First-principles data

## amorphous In-Ga-Zn oxide (In:Ga:Zn = 5:1:6), O atom (neighbours Ga at 1.88 Å (which has 4 O), Zn at 2.00 Å (4 O), Zn at 2.01 Å (4 O), Zn at 2.18 Å (4 O)), defect-free, quenched sample 1, 1 eV broadening, energy scale calibrated to ZnO's measured peak
r²SCAN with a full core hole results
remark: not checked against measurements; a learned potential made the glass
peak cross-section of the O K-edge absorption (1st of 3 peaks): 1.16 Mb
peak cross-section of the O K-edge absorption (2nd of 3 peaks): 1.12 Mb
peak cross-section of the O K-edge absorption (3rd of 3 peaks): 0.49 Mb

## In-Ga-Zn oxide (amorphous, 5:1:3 metal atomic ratio), O atom (neighbours Ga at 1.90 Å (which has 5 O), In at 2.09 Å (6 O), In at 2.14 Å (6 O)), melt-quench model no. 3, without defects, 1 eV smearing, energy calibration from the experimental ZnO peak position
r²SCAN with a full core hole results
remark: not checked against measurements; a learned potential made the glass
peak cross-section of the O K-edge absorption (1st of 2 peaks): 1.07 Mb
peak cross-section of the O K-edge absorption (2nd of 2 peaks): 0.58 Mb